Q: What does r2SCAN give for a dilute Si solute in MgTi3C2N2 (R-3m)?
A: The heat of solution of Si on C's site is 3.78 eV, the heat of solution of Si on C's site at saturation is 4.96 eV and the change of volume by one atom of Si on C's site is 11.1 Å³.